DFT-HSE06 gives the (001) surface of Lu2Te3 (Fddd) (18.9 Å film) a CBM depth below vacuum of 3.87 eV.
DFT (LDA) predicts that CdCu2SiS4 (100) (I-42m) (8.1 Å film) has a CBM depth below vacuum of 5.55 eV.
DFT-HSE06 predicts that the (11-20) surface of GaAl3As3Sb (P3m1) (8.2 Å film) has a CBM depth below vacuum of 3.67 eV.
DFT-r2SCAN predicts that the (100) surface of K3F2Br (Immm) (6.4 Å film) has a CBM depth below vacuum of 0.99 eV.
DFT-HSE06 predicts that RbO4Br (100) (Pnma) (4.7 Å film) has a CBM depth below vacuum of 2.58 eV.
HSEsol predicts that ZnBaOS (100) (Pca2_1) (12.5 Å film) has a CBM depth below vacuum of 1.85 eV.
DFT-r2SCAN predicts that Sr5O4 (001) (I4/m) (10.4 Å film) has a CBM depth below vacuum of 1.82 eV.
r²SCAN+rVV10 predicts that an isolated sheet of CrCu2Se4 (I-42m) (2 layers) has a CBM depth below vacuum of 4.88 eV.
MGGAC gives AlGaInAs3 (11-20) (P3m1) (4.1 Å film) a CBM depth below vacuum of 3.58 eV.
HISS gives Nb2FeO6 (001) (C2/m) (17.9 Å film) a CBM depth below vacuum of 1.88 eV.
DFT-HSE06 predicts that TaYN2O (010) (Pmc2_1) (18.4 Å film) has a CBM depth below vacuum of 2.41 eV.
DFT (LDA) predicts that an isolated sheet of ordered In0.25Ga0.75Se (P2/m) (1 layer) (remark: doubtful) has a CBM depth below vacuum of 4.46 eV.
mBEEF gives In2S3 (010) (Fddd) (10.7 Å film) a CBM depth below vacuum of 4.99 eV.
rVV10 predicts that an isolated sheet of Sn4GeSSe9 (Cm) (2 layers) (remark: doubtful) has a CBM depth below vacuum of 5.69 eV.
DFT-HSE06 gives AlGa2N2P (100) (Imm2) (8.5 Å film) a CBM depth below vacuum of 3.42 eV.
HISS gives GdCsTe4 (100) (P4/nbm) (10.2 Å film) a CBM depth below vacuum of 3.35 eV.
DFT-PBEsol predicts that Ge (110) (P4_2/mnm) (9.2 Å film, hydrogen-capped) has a CBM depth below vacuum of 3.71 eV.
DFT-PBEsol gives PtSnO4 (110) (I4_1md) (4.6 Å film) a CBM depth below vacuum of 6.05 eV.
DFT-r2SCAN gives a sheet of TiMo2S5Se (Cm) (1 layer) (remark: doubtful) a CBM depth below vacuum of 5.90 eV.
DFT-r2SCAN predicts that InAg2BS4 (100) (I-4) (13.9 Å film) has a CBM depth below vacuum of 3.65 eV.
HISS gives the (0001) surface of Fr2RbSb (P63/mmc) (12.0 Å film) (remark: doubtful: this k-mesh is coarse for a metal) a CBM depth below vacuum of 1.50 eV.
DFT-PBEsol gives the (11-20) surface of Cd2ZnSSe2 (P3m1) (8.3 Å film) a CBM depth below vacuum of 4.21 eV.
DFT-r2SCAN predicts that the (010) surface plane of lithium azide (LiN3) (9.9 Å film) has a CBM depth below vacuum of 1.81 eV.
optB88-vdW predicts that RhKSe2 (10-10) (P-3m1) (13.2 Å film) has a CBM depth below vacuum of 3.12 eV.